According to r2SCAN+rVV10, BiZr2Se6 [C2/m] has a V$_{zz}$(Zr) of 1.19 ×10²¹ V/m², a Zr-site field-gradient asymmetry parameter of 0.77, a magnitude of C$_Q$(Zr) of 5.07 MHz, a highest ν$_{NQR}$(Zr) of 1.39 MHz, a V$_{zz}$(Bi) of 15.7 ×10²¹ V/m² and a Bi-site field-gradient asymmetry parameter of 0.64.
At the r2SCAN+rVV10 level, CH$_2$N$_5$Rb [Pnma, orthorhombic] shows a V$_{zz}$(H) of 3.30 ×10²¹ V/m², a H-site field-gradient asymmetry parameter of 0.17, a magnitude of C$_Q$(H) of 0.228 MHz and a highest ν$_{NQR}$(H) of 0.180 MHz.
At the r²SCAN level, TlAlGeO4 [P31c] shows a V$_{zz}$(Tl) of -3.53 ×10²¹ V/m², a Tl-site field-gradient asymmetry parameter of 0.00, a V$_{zz}$(Al) of 0.43 ×10²¹ V/m², an Al-site field-gradient asymmetry parameter of 0.00, a magnitude of C$_Q$(Al) of 1.51 MHz and a highest ν$_{NQR}$(Al) of 0.452 MHz.
According to r2SCAN+rVV10, Rb$_2$NiAs$_2$ [Cmcm, orthorhombic] has a V$_{zz}$(Ni) of -5.82 ×10²¹ V/m², a Ni-site field-gradient asymmetry parameter of 0.08, a magnitude of C$_Q$(Ni) of 22.8 MHz, a highest ν$_{NQR}$(Ni) of 11.4 MHz, a V$_{zz}$(As) of 18.6 ×10²¹ V/m² and an As-site field-gradient asymmetry parameter of 0.05.
According to r²SCAN, Ni$_2$SnS$_3$ [P$\bar{3}$m1, trigonal] has a V$_{zz}$(Sn) of -11.8 ×10²¹ V/m², a Sn-site field-gradient asymmetry parameter of 0.04, a V$_{zz}$(S) of 3.78 ×10²¹ V/m², a S-site field-gradient asymmetry parameter of 0.72, a magnitude of C$_Q$(S) of 6.34 MHz and a highest ν$_{NQR}$(S) of 3.43 MHz.
At the r²SCAN level, CaNi$_2$Al [P6$_3$/mmc, hexagonal] shows a V$_{zz}$(Ca) of -4.42 ×10²¹ V/m², a Ca-site field-gradient asymmetry parameter of 0.00, a magnitude of C$_Q$(Ca) of 4.36 MHz, a highest ν$_{NQR}$(Ca) of 0.934 MHz, a V$_{zz}$(Ni) of 3.45 ×10²¹ V/m² and a Ni-site field-gradient asymmetry parameter of 0.00.
At the r²SCAN level, Mg4Ir3Zn [I4/mmm] shows a V$_{zz}$(Mg) of -0.68 ×10²¹ V/m², a Mg-site field-gradient asymmetry parameter of 0.11, a magnitude of C$_Q$(Mg) of 3.28 MHz, a highest ν$_{NQR}$(Mg) of 0.980 MHz, a V$_{zz}$(Zn) of -2.96 ×10²¹ V/m² and a Zn-site field-gradient asymmetry parameter of 0.00.
At the r²SCAN level, Mn$_2$Ni$_3$Al [P$\bar{3}$m1, trigonal] shows a V$_{zz}$(Al) of 0.10 ×10²¹ V/m², an Al-site field-gradient asymmetry parameter of 0.00, a magnitude of C$_Q$(Al) of 0.370 MHz and a highest ν$_{NQR}$(Al) of 0.111 MHz.
According to r²SCAN, CsLi$_7$(P$_2$O$_7$)$_2$ [P$\bar{1}$, triclinic] has a V$_{zz}$(Cs) of 8.45 ×10²¹ V/m², a Cs-site field-gradient asymmetry parameter of 0.73, a magnitude of C$_Q$(Cs) of 0.701 MHz and a highest ν$_{NQR}$(Cs) of 0.142 MHz.
At the r2SCAN+rVV10 level, RhGeS$_3$ [P2$_1$/m, monoclinic] shows a V$_{zz}$(Rh) of 3.52 ×10²¹ V/m², a Rh-site field-gradient asymmetry parameter of 0.28, a V$_{zz}$(Ge) of -2.98 ×10²¹ V/m², a Ge-site field-gradient asymmetry parameter of 0.39, a magnitude of C$_Q$(Ge) of 14.1 MHz and a highest ν$_{NQR}$(Ge) of 2.32 MHz.
According to r²SCAN, Y$_7$NiS$_5$ [Cmcm, orthorhombic] has a V$_{zz}$(Ni) of -4.95 ×10²¹ V/m², a Ni-site field-gradient asymmetry parameter of 0.93, a magnitude of C$_Q$(Ni) of 19.4 MHz and a highest ν$_{NQR}$(Ni) of 11.0 MHz.
At the r²SCAN level, Mg$_{17}$In$_{12}$ [I$\bar{4}$3m, cubic] shows a V$_{zz}$(In) of 3.54 ×10²¹ V/m², an In-site field-gradient asymmetry parameter of 0.22, a magnitude of C$_Q$(In) of 66.1 MHz and a highest ν$_{NQR}$(In) of 11.0 MHz.